Computed values

C40H26K2O8 (C2/c, #15) by r²SCAN+rVV10 shifted to the HSE06 gap -> refractive index at long wavelengths 1.96, electronic permittivity 3.85, refractive index at 589 nm 2.10, birefringence at long wavelengths 0.650, birefringence at 589 nm 0.901, onset of direct absorption at 1 per μm 3.36 eV
SnRbPO4 (P21/m, #11) by r²SCAN shifted to the HSE06 gap -> refractive index at long wavelengths 1.68, electronic permittivity 2.82, refractive index at 589 nm 1.71, birefringence at long wavelengths 0.041, birefringence at 589 nm 0.054, Abbe number 28
Fe2Rb8O7 (P21/c, #14) by r²SCAN+U shifted to the HSE06 gap -> refractive index at long wavelengths 1.75, electronic permittivity 3.07, refractive index at 589 nm 1.81, birefringence at long wavelengths 0.022, birefringence at 589 nm 0.029, Abbe number 18
NH4(HF)3F (R3c) by r²SCAN+rVV10 shifted to the HSE06 gap -> refractive index at long wavelengths 1.35, electronic permittivity 1.81, refractive index at 589 nm 1.35, birefringence at long wavelengths 0.039, birefringence at 589 nm 0.039, Abbe number 130
GaScO3 (Pnma, #62) by r²SCAN shifted to the HSE06 gap -> refractive index at long wavelengths 2.03, electronic permittivity 4.13, refractive index at 589 nm 2.07, birefringence at long wavelengths 0.053, birefringence at 589 nm 0.056, Abbe number 41
K3PO4·7H2O (P21, #4) by r²SCAN shifted to the HSE06 gap -> refractive index at long wavelengths 1.48, electronic permittivity 2.18, refractive index at 589 nm 1.48, birefringence at long wavelengths 0.008, birefringence at 589 nm 0.008, Abbe number 81
C3H6LiO7P (P-1, #2) by r²SCAN+rVV10 shifted to the HSE06 gap -> refractive index at long wavelengths 1.61, electronic permittivity 2.59, refractive index at 589 nm 1.63, birefringence at long wavelengths 0.240, birefringence at 589 nm 0.270, Abbe number 37
NpBa2Tl3S6 (C2/m, #12) by r²SCAN+rVV10 shifted to the HSE06 gap -> refractive index at long wavelengths 2.59, electronic permittivity 6.71, refractive index at 589 nm 2.96, birefringence at long wavelengths 0.171, birefringence at 589 nm 0.395, onset of direct absorption at 1 per μm 1.55 eV
C20H16 (P-1, #2) by r²SCAN+rVV10 shifted to the HSE06 gap -> refractive index at long wavelengths 1.89, electronic permittivity 3.57, refractive index at 589 nm 1.96, birefringence at long wavelengths 0.326, birefringence at 589 nm 0.385, Abbe number 16
CuBi2AgSe4 (Pmn21, #31) by r²SCAN+rVV10 shifted to the HSE06 gap -> refractive index at long wavelengths 3.33, electronic permittivity 11.1, refractive index at 589 nm 4.08, birefringence at long wavelengths 0.373, birefringence at 589 nm 0.400, onset of direct absorption at 1 per μm 1.27 eV
MnMgCaO4F (C2/c, #15) by r²SCAN+U shifted to the HSE06 gap -> refractive index at long wavelengths 1.90, electronic permittivity 3.61, refractive index at 589 nm 1.96, birefringence at long wavelengths 0.064, birefringence at 589 nm 0.072, Abbe number 21
AuNiF6 (R-3, #148) by r²SCAN+U shifted to the HSE06 gap -> refractive index at long wavelengths 2.02, electronic permittivity 4.08, refractive index at 589 nm 2.23, birefringence at long wavelengths 0.204, birefringence at 589 nm 0.383, onset of direct absorption at 1 per μm 2.33 eV